HSE predicts that triclinic Mg5PtV12O36 (No. 2) has a computed E_gap of 2.14 eV.
r²SCAN+rVV10 predicts that trigonal RbNa2Th6Mg8P8N6H (No. 156) has a ρ_calc of 5.23 g cm⁻³, an energy above the lowest-energy combination of other phases of 8 meV/atom and an E_coh per atom of 4.88 eV/atom.
r²SCAN+rVV10 gives monoclinic La3NTe3 (No. 12) a net spin moment of 0.00 μB per atom.
r²SCANh predicts that Sr16Ti6IrTaO32 (P2/m) has an E_f of -3.23 eV/atom.
learned potential, on a structure that it relaxed and DFT didn't predicts that the (101) surface of CoNiGeAs (Pmn21) has an adsorption energy of COOH predicted by a machine-learned interatomic potential on its own optimized structure, with no DFT optimization of -0.46 eV, an adsorption energy of HCOO predicted by a machine-learned interatomic potential on its own optimized structure, with no DFT optimization of -1.21 eV and an E_ads(COOH) − E_ads(HCOO) (MLIP energies, MLIP-relaxed geometry, no DFT relaxation) of 0.75 eV.
LDA gives MgZrCu4 (F-43m) a compression modulus of 145 GPa.
HSEsol predicts that orthorhombic Li5Ga4Al11O10N10 (No. 26) has an E_f of -2.02 eV/atom.
r²SCAN gives cubic Zr7As8 (No. 225) a computed E_gap of 0.00 eV.
r²SCAN predicts that Mg2FeTi3N6 (C2/m) has a ρ_calc of 4.76 g cm⁻³, an energy above the lowest-energy combination of other phases of 19 meV/atom, an E_coh per atom of 5.62 eV/atom and a DOS at EF of 0.11 per eV per atom.
r²SCAN predicts that tetragonal LiAlP4 (No. 76) has an E_f of -0.42 eV/atom.
r²SCAN+rVV10 gives tetragonal BaBeTe2 (No. 140) a static permittivity εs in the screened Coulomb potential of a point charge of 12.9.
r²SCAN predicts that cubic LaCoSi (No. 198) has a ρ_calc of 6.33 g cm⁻³, an energy above the lowest-energy combination of other phases of 53 meV/atom, an E_coh per atom of 5.03 eV/atom and a DOS at EF of 0.40 per eV per atom.